Computed values

With MS1, we obtain for the (010) surface of GaAlNSb (Cc) (3.7 Å film) (remark: doubtful: it includes the strain energy of another functional's geometry) a surface energy of 0.2 J/m2.
With DFT (r2SCAN), we obtain for the (010) surface of Cr4Ni (Fmmm) (7.7 Å film) a surface energy of 3.3 J/m2.
With hybrid DFT (HSE06), we obtain for the (100) ordered In₀.₆Ga₀.₄Te₀.₆Se₀.₄ surface (No. 139) (8.3 Å thick) (remark: doubtful: it includes the strain energy of another functional's geometry) a surface energy of 0.0 J/m2.
With hybrid DFT (HSE06), we obtain for the (001) surface of ZrTaN3 (Pnma) (12.0 Å film) a surface energy of 3.0 J/m2.
With PET-OMAD-S (machine-learned potential), we obtain for the (010) RuPSe surface (No. 14) (8.9 Å thick) a surface energy of 1.3 J/m2.
With DFT (r2SCAN), we obtain for the (100) surface of Mo3IrPt2 (P2/m) (4.9 Å film) a surface energy of 2.4 J/m2.
Calculations on the (110) InNiBi surface (No. 216) (6.7 Å thick) with DFT (PBEsol) yield a surface energy of 0.7 J/m2.
With MACE-MPA-0 (machine-learned potential), we obtain for the (100) face of RbCuCl₃ (rubidium copper trichloride) (No. 139) (10.2 Å thick) a surface energy of 0.1 J/m2.
Calculations on the (100) Pt₂Ni surface (No. 139) (4.1 Å thick) with DFT (r2SCAN) yield a surface energy of 2.2 J/m2.
Calculations on the (11-20) CoPtNi₃ surface (No. 160) (5.1 Å thick) with DFT (PBEsol) yield a surface energy of 2.4 J/m2.
With r²SCAN+SOC, we obtain for the (10-10) CaLa₂Te₃ surface (No. 164) (3.9 Å thick) a surface energy of 0.9 J/m2.
With r²SCAN+rVV10, we obtain for the (001) PtNiZn₃ surface (No. 15) (8.6 Å thick) a surface energy of 1.6 J/m2.